With HSE06-D3(BJ)//r²SCAN+rVV10, we obtain for the etch step (*O)SiF3 + HCl(g) → *OH + SiClF3(g) (HCl breaking the last Si-O back bond; once the site has reacted with 2 HF) on α-cristobalite SiO2(101) with 4.9 F per nm² (1.63 nm² cell) (remark: not checked against measurements) an energy of adsorption before reaction (negative = favourable) of -0.27 eV, an overall reaction energy (isolated reactants to isolated products) of 0.46 eV, a reaction energy from separated reactants to separated products at the most favorable site found of 0.35 eV, an energy of reaction from infinitely separated reactants to surface-bound products prior to desorption of 0.05 eV and a desorption energy of the gas-phase product of 0.41 eV.

Calculations on the etch step (*Si)(*SiH)SiF2 + H2O(g) → (*SiH)SiF2(OH) + *SiH (H2O breaking the Si-Si back bond; once the site has reacted with 1 HF) on Si(110) surface with each topmost Si atom bonded to one H atom (simulation box with 1.25 nm² in-plane area) with r²SCAN+rVV10 (remark: not checked against measurements) yield an energy of adsorption before reaction (negative = favourable) of -0.25 eV and an energy of reaction (infinitely separated reactants to product) of -1.59 eV.